First-principles data

ordered Si0.25Ge0.75C (Pm) was studied in HSE06 (remark: doubtful: the cell and its end members may not have kept one structure), where its mixing enthalpy with respect to Ama2 SiC and Ama2 GeC equals 36.09 meV/atom. Within HISS, ordered Si0.5Ge0.5C (Ama2) (remark: doubtful: the cell and its end members may not have kept one structure) is found to have a mixing enthalpy with respect to Ama2 SiC and Ama2 GeC of 81.03 meV/atom.